Calculated properties

According to r²SCAN+rVV10, the removal of one surface atom as SiI2(g) on H-terminated Si(111) surface, one H atop each top Si atom, after I substitution of 2.6 H nm⁻² (1.15 nm² supercell) (remark: not checked against measurements; an upper bound) has a removal energy at the easiest site found, with any ligands taken from the surface of 6.93 eV.